DFT results

We ran DFT-PBE on C40 NbSi₂ (P6₂22) and found that its density of states within about 0.4 eV of the Fermi level is 0.323 states/eV per atom. We ran PBE+D3(BJ) on substitutional Ge on the As site (site 3 of 8) in As₄P (Cm) (1 in 24) and found that its density of states within about 0.4 eV of the Fermi level is 0.162 states/eV per atom. We ran r²SCAN+D3(BJ) on the niobium tungsten molybdenum sulfide NbWMo₂S₈ (P1) and found that its density of states within about 0.4 eV of the Fermi level is 0.225 states/eV per atom. When a neutral Ag vacancy (site 2 of 2) in Ag3O4 (P21/c) (28-atom cell) is calculated with DFT-PBE, the density of states within about 0.4 eV of the Fermi level is 0.321 states/eV per atom. When a neutral missing Ta atom in alpha-Ta₂C (under -1.5% of biaxial strain in the (0001) plane, 27-atom cell) is calculated with DFT-r2SCAN, the density of states within about 0.4 eV of the Fermi level is 0.333 states/eV per atom. We ran DFT-PBEsol on substitutional Si on the As site in famatinite-type Cu₃AsSe₄ (1 in 4) and found that its density of states within about 0.4 eV of the Fermi level is 0.451 states/eV per atom. When FeCo2Ni (P4/mmm) is calculated with rSCAN, the density of states within about 0.4 eV of the Fermi level is 0.710 states/eV per atom, the spin polarisation near the Fermi level is -65.25 % and the largest spin moment on one atom is 2.881 μB. When a neutral C interstitial in Ti3CN2 (P-3m1) (24-atom cell) is calculated with SCAN, the density of states within about 0.4 eV of the Fermi level is 0.350 states/eV per atom. When substitutional Ga on the Si site (site 2 of 3) in Pt₂Pd₂GeSi₃ (Pm) (8.33% Ga) is calculated with DFT-r2SCAN, the density of states within about 0.4 eV of the Fermi level is 0.244 states/eV per atom. We ran DFT-PBEsol on As substituting for Si in fluorite-type CoSi2 (Fm-3m) (1 in 16) and found that its density of states within about 0.4 eV of the Fermi level is 0.316 states/eV per atom. When orthorhombic PdSn(0 1 0) surface (7.8 Å film) is calculated with DFT-PBEsol, the density of states within about 0.4 eV of the Fermi level is 0.468 states/eV per atom. When the titanium niobium oxide TiNbO₄ (Cmmm) is calculated with MS2 (remark: doubtful), the density of states within about 0.4 eV of the Fermi level is 0.440 states/eV per atom. When the strontium platinum arsenide SrPtAs (P6₃/mmc) is calculated with TPSS (remark: doubtful), the density of states within about 0.4 eV of the Fermi level is 0.521 states/eV per atom. When Si₂CGe (Pmn2₁) is calculated with GFN1-xTB (tight binding) (remark: doubtful: it relaxed to a cell whose proportions differ from the given one's by over 8%), the density of states within about 0.4 eV of the Fermi level is 0.082 states/eV per atom. When the niobium nickel silicide NbNiSi (F-43m) is calculated with DFT (LDA) (remark: doubtful), the density of states within about 0.4 eV of the Fermi level is 0.806 states/eV per atom. We ran DFT-PBEsol on substitutional W on the Mo site (site 1 of 2) in molybdenum nitride MoN (P6₃/mmc) (6.25% W) and found that its density of states within about 0.4 eV of the Fermi level is 0.422 states/eV per atom. When substitutional Fe on the Cu site (next to 2 Ag, 6 Cu and 4 Sn) in AgCu₂Sn intermetallic (P2₁/m) (25% Fe) is calculated with DFT (LDA), the density of states within about 0.4 eV of the Fermi level is 0.573 states/eV per atom, the spin polarisation near the Fermi level is -43.16 %, the net spin moment of the cell is 2.073 μB and the largest spin moment on one atom is 1.971 μB. We ran DFT (LDA) on the hafnium niobium titanium carbide HfNb₃Ti₂C₆ (C2/m) and found that its density of states within about 0.4 eV of the Fermi level is 0.310 states/eV per atom. When Ta substituting for Zr (site 1 of 2) in HfZr2TiN4 (R3m) (12.5% Ta) is calculated with revPBE, the density of states within about 0.4 eV of the Fermi level is 0.349 states/eV per atom. When a neutral missing Hf atom in hafnium tantalum carbide HfTa₃C₄ (R-3m) (32-atom cell) is calculated with DFT-PBE, the density of states within about 0.4 eV of the Fermi level is 0.282 states/eV per atom. We ran DFT (LDA) on Au₃Cu intermetallic (P4/mmm) and found that its density of states within about 0.4 eV of the Fermi level is 0.276 states/eV per atom. When a neutral C interstitial in YPtCd (I4mm) (27-atom cell) is calculated with DFT (LDA), the density of states within about 0.4 eV of the Fermi level is 0.343 states/eV per atom. We ran DFT (LDA) on a neutral missing Ni atom (site 1 of 2) in Ni₆GaSn intermetallic (P-6m2) (24-atom cell) and found that its density of states within about 0.4 eV of the Fermi level is 0.895 states/eV per atom. We ran DFT-PBE on a neutral missing P atom in GaAlPSb (R3m) (28-atom cell) and found that its density of states within about 0.4 eV of the Fermi level is 0.218 states/eV per atom.